Simulation summary

compound & space group & case & functional & bulk modulus [GPa] \\
\hline
Ag₄Au₅Pd & P2/m & - & DFT (r2SCAN) & 135 \\
NaLi2AcSb2 & P-3m1 & - & PET-OMat-S (machine-learned potential) & 36 \\
MnNi₂Li & Fm-3m & - & DFT (PBEsol) & 132 \\
Ca8Pt & Fm-3m & - & SG4 & 20 \\
HfCoIn₅ & P4/mmm & - & DFT (r2SCAN) & 92 \\
ScRu₂ & Fd-3m & - & hybrid DFT (HSE06) & 211 \\
cadmium zirconate & Pnma & - & DFT (PBEsol) & 179 \\
Ca2Rh & Pnma & - & DFT (PBEsol) & 48 \\
HfZr₄MoSi₄ & P4/m & - & MACE-MPA-0 (machine-learned potential) & 145 \\
Sr₂CoAl & R3m & keeping the Sr₂PdAl lattice & DFT (r2SCAN) & 16 \\
BaTaO3 & Pm-3m & - & PET-MAD-S 1.6 (machine-learned potential) & 177 \\
Mo₂In₂C & P6₃/mmc & - & PET-OMAD-S (machine-learned potential) & 129 \\
Fe₆CoNi₅ & P2/m & - & PET-OMat-S (machine-learned potential) & 164 \\
Pb₄CGe₃ & P3m1 & - & DFT (r2SCAN) & 37 \\
Y2Pd5Si2 & P4/mmm & - & SevenNet-l3i5 (machine-learned potential) & 129 \\
TiPdGe & P-6m2 & - & DFT (PBEsol) & 165 \\